the reaction cyclo[CCHCH2CHCHCHCHCH]* → CHCHCHCHCHCH2CHC* on Al-terminated θ-CuAl2(001) by rev-vdW-DF2 (remark: this method missed its lab check) -> activation energy (Ea) relative to the adsorbed reactant state 1.21 eV